{"compound": "Ge9 Rh2 V2", "space_group": "Imm2", "method": "HSE06", "total magnetic moment per atom [μB per atom]": 0.0}
{"compound": "Tl2VO4", "space_group": "P21/m", "method": "r²SCAN+U", "total magnetic moment per atom [μB per atom]": 0.0}
{"compound": "fluorite-type lanthanum dihydride", "space_group": "Fm-3m", "method": "r2SCAN", "total magnetic moment per atom [μB per atom]": 0.0}
{"compound": "Al6Ge5", "space_group": "R-3c", "method": "r2SCAN", "total magnetic moment per atom [μB per atom]": 0.0}
{"compound": "Ca1 Ni1 O2", "space_group": "R-3m", "method": "r²SCAN+U", "total magnetic moment per atom [μB per atom]": 0.0}
{"compound": "pyrite-type zinc disulfide", "method": "r2SCAN", "total magnetic moment per atom [μB per atom]": 0.0}
{"compound": "K2 Sb6 Sn2 Zn3", "space_group": "I-43m", "method": "r2SCAN", "total magnetic moment per atom [μB per atom]": 0.0}
{"compound": "In1 Zn1", "space_group": "R-3m", "method": "r²SCAN+rVV10", "total magnetic moment per atom [μB per atom]": 0.0}
{"compound": "Ca9Pd", "space_group": "R-3", "method": "r2SCAN", "total magnetic moment per atom [μB per atom]": 0.0}
{"compound": "Zn4Ga5Al3O16", "space_group": "R-3m", "method": "r2SCAN", "total magnetic moment per atom [μB per atom]": 0.0}
{"compound": "O6 V1 Y3", "space_group": "R-3", "method": "r²SCAN+U", "remark": "the magnetic order is undecided", "total magnetic moment per atom [μB per atom]": 0.2}
{"compound": "ordered HgAs₀.₇₅P₁.₂₅", "space_group": "P1", "method": "r²SCAN+rVV10", "total magnetic moment per atom [μB per atom]": 0.0}
{"compound": "Mg6 Na1 S8 Tl1", "space_group": "Fm-3m", "method": "r2SCAN", "total magnetic moment per atom [μB per atom]": 0.0}
{"compound": "vanadium monoxide", "space_group": "P6₃/mmc", "method": "r²SCAN+U", "total magnetic moment per atom [μB per atom]": 0.0}
{"compound": "Rb3Ba2W2O8(AsO4)", "space_group": "P-1", "method": "r²SCAN0", "total magnetic moment per atom [μB per atom]": 0.0}
{"compound": "barium manganite", "space_group": "P6₃cm", "method": "r2SCAN", "total magnetic moment per atom [μB per atom]": 0.0}